LaNiRhIn (space group Pmma) was studied in r2SCAN, where its unscreened intraband plasma energy equals 4.37 eV, its lowest principal unscreened plasma frequency equals 4.02 eV, its energy of the lowest-lying plasmon equals 11.90 eV, its LSPR quality factor −ε′/ε″ (λ = 633 nm) equals 0.26, its solar energy absorption of an opaque layer equals 40 % and its visible light transmission (VLT) through a 10 nm film equals 31 %. Mg<sub>8</sub>Pt<sub>2</sub>Ge (space group C2/m, No. 12) was studied in r2SCAN, where its partial DOS of Pt 5d states at E<sub>F</sub> per eV and Pt atom equals 0.11, its partial DOS of Ge 4s states at E<sub>F</sub> per eV and Ge atom equals 0.029 and its partial DOS of Ge 4p states at E<sub>F</sub> per eV and Ge atom equals 0.36.